60 nm P-doped Si layer (1×10²¹ cm⁻³) on a substrate doped with In (1×10¹⁸ cm⁻³) after annealing at 1175 °C for 0.001 s with the interstitial concentration scaled by a factor of 0.6 by VASP (r2SCAN) with the Fermi model -> junction movement during drive-in 3.07 nm, sheet resistance (Rsh) 91.2 Ω/sq, junction abruptness 0.383 nm/decade, active dopant concentration at the surface 26.8 10¹⁹ cm⁻³
20 nm of Si with 5×10²⁰ cm⁻³ P on 3×10¹⁸ cm⁻³ Ga, after 0.05 s at 1250 °C by VASP (r2SCAN) with the Fermi model -> junction movement during drive-in 52.2 nm, sheet resistance (Rsh) 126 Ω/sq, junction abruptness 5.20 nm/decade, active dopant concentration at the surface 21.4 10¹⁹ cm⁻³
35 nm of silicon doped to 6×10²⁰ cm⁻³ with phosphorus over a background boron concentration of 3×10¹⁷ cm⁻³ following a 0.005 s anneal at 1220 °C by VASP (r2SCAN) with the Fermi model -> junction movement during drive-in 13.8 nm, sheet resistance (Rsh) 128 Ω/sq, junction abruptness 1.07 nm/decade, active dopant concentration at the surface 30.6 10¹⁹ cm⁻³